| Compound | System | Functional | Greatest force pulling the Br back [eV/Å] | Rise of the Br at the greatest force [Å] | Angle of its flight from the normal (as the Br comes clear) [degrees] | Kinetic energy of its lateral motion (as the Br comes clear) [eV] | Kinetic energy of the slab (as the Br comes clear) [eV] | Largest displacement in the slab (as the Br comes clear) [Å] |
|---|---|---|---|---|---|---|---|---|
| HfO2(-111) (monoclinic), bare slab with 0.8 HBr per nm² added | recoil ejection of Br from the surface, T = 0 K, cell area A = 1.31 nm², E_recoil = 5.594 eV, outward and ⊥ surface, outermost Br bound to 3 substrate Hf atoms, single trajectory | r²SCAN molecular dynamics | 1.54 | 0.69 | 2 | 0.00 | 0.11 | 0.47 |